{"formula": "tetragonal rutile tin(IV) oxide", "case": "Tc on the Sn site, overall spin moment 1 μB when the defect charge is +2, 2 μB when it is +1", "xc": "r2SCAN", "remark": "this method missed its lab check", "transition level above valence band (+2/+1) [eV]": 0.32, "transition level below conduction band (+2/+1) [eV]": 1.46}
{"formula": "AlH(CH₃)/RhAl(110) adsorption system (Al/Rh-terminated, precovered with 15.8 Rh atoms nm⁻²)", "case": "cell cross-section 1.01 nm^2", "xc": "rev-vdW-DF2", "remark": "this method missed its lab check on clean surfaces; a bond is so stretched that an adsorbate may be little more than its pieces; a pose with a barely broken bond is lower; an adsorbed state may be short-lived", "formation energy (against Al(s) and CH4(g)) [eV]": -1.90, "change in adsorption energy from the clean surface (positive if weaker) [eV]": -0.54}